Calculated properties

ordered Cd$_{0.2}$Hg$_{0.2}$Zn$_{0.6}$Te (11$\bar{2}$0) (R3m), 6.6 Å thick film by GGA-PBEsol -> electron affinity 3.7 eV
beta-CsBiS$_2$ (001) (P2$_1$/c), 3.6 Å thick film by SCAN+rVV10 -> electron affinity 2.2 eV
HgZnTe2 (Pna21), (010) surface, 8.9 Å film by GGA-PBEsol -> electron affinity 3.8 eV
InGa$_2$BAs$_4$ (11$\bar{2}$0) (R3m), 3.9 Å thick film by HSE -> electron affinity 3.5 eV
RuPS (P21/c), (100) surface, 10.7 Å film by rev-vdW-DF2 -> electron affinity 5.0 eV
ordered Cd$_{0.8}$Hg$_{0.2}$S$_{0.8}$Te$_{0.2}$ (100) (Imm2), 8.5 Å thick film by HSE -> electron affinity 4.1 eV
Bi2Se2Te, S substituting for Se (3-fold site) in a sheet, 25% S by HSE (remark: doubtful) -> electron affinity 4.4 eV
Y$_2$SSe$_2$ (010) (Immm), 11.2 Å thick film by WC -> electron affinity 4.2 eV
NiGaO$_3$, thin (001)-oriented layer, thickness ≈ 9 Å, indexed as {0001} in the underlying hexagonal cell, Al substituted for the outermost Ga by HSE -> electron affinity 5.5 eV
In$_3$Al$_2$N$_2$P$_3$ (100) (Imm2), 7.5 Å thick film by r2SCAN+D3(BJ) -> electron affinity 4.3 eV
ordered Ga$_{0.4}$Al$_{0.6}$As$_{0.2}$Sb$_{0.8}$ (010) (Cm), 4.3 Å thick film by HSE -> electron affinity 3.5 eV
ordered WS$_{1.5}$Te$_{0.5}$ (Cm), 2D sheet, 2-layer by r2SCAN-L (remark: doubtful) -> electron affinity 5.1 eV
CsIF (110) (I4/mmm), 6.2 Å thick film by HSE -> electron affinity 2.5 eV
RbK2H2F (I4/mmm, tetragonal), (100) facet, 7.9 Å thick layer by r²SCAN -> electron affinity 0.5 eV
CaPtP (110) (Pmc2$_1$), 11.5 Å thick film by TM -> electron affinity 3.5 eV
YbZn$_2$As$_2$ (11$\bar{2}$0) (P$\bar{3}$m1), 8.3 Å thick film by r2SCAN+SOC -> electron affinity 3.2 eV
Cs$_3$AuGe$_4$ (100) (Pmmn), 14.2 Å thick film by HSE -> electron affinity 1.8 eV
CaI$_2$, 2D sheet by TM -> electron affinity 2.7 eV
MgSn$_7$O$_8$ (Amm2), 2D sheet, 2-layer by DFT-LDA (remark: doubtful) -> electron affinity 2.9 eV
pyrite-type SnN$_2$ (001), 10.2 Å thick film by GGA-PBEsol -> electron affinity 4.0 eV
ordered K$_2$Mg$_{0.5}$Cd$_{0.5}$Sn (11$\bar{2}$0) (P$\bar{6}$m2), 10.4 Å thick film by r2SCAN+rVV10 -> electron affinity 2.6 eV
orthorhombic perovskite YScO$_3$ (001), 10.8 Å thick film by HSE12 -> electron affinity 1.5 eV
KAs (001) (P2$_1$2$_1$2$_1$), 5.8 Å thick film by r2SCAN+D3(BJ) -> electron affinity 0.8 eV
ordered In$_{0.8}$Ga$_{0.2}$As$_{0.6}$Sb$_{0.4}$ (11$\bar{2}$0) (R3m), 6.6 Å thick film by HSE12+SOC -> electron affinity 4.3 eV
Cu$_2$SnS$_3$ (010) (Fdd2), 17.1 Å thick film by r²SCAN -> electron affinity 4.8 eV
ordered Sc$_{0.2}$In$_{0.6}$Al$_{0.2}$N (100) (Imm2), 6.9 Å thick film by HSE03 -> electron affinity 4.1 eV
CaBiO$_2$Cl (010) (P2$_1$/m), 6.1 Å thick film by DFT-LDA -> electron affinity 2.6 eV
ordered Mg$_{0.5}$Hg$_{0.5}$S (110) (Pmc2$_1$), 10.6 Å thick film by HSE -> electron affinity 4.0 eV
K$_4$CdBi$_2$ (11$\bar{2}$0) (R$\bar{3}$m), 15.2 Å thick film by DFT-LDA -> electron affinity 3.1 eV
SrTa$_2$O$_6$ (010) (C2/m), 5.8 Å thick film by HSEsol -> electron affinity 2.1 eV
In$_2$GaP$_2$As (010) (Cm), 10.2 Å thick film by r²SCAN -> electron affinity 4.0 eV
ordered Sn$_{0.5}$Ge$_{0.5}$Se$_2$, 2D sheet by EV93 -> electron affinity 4.9 eV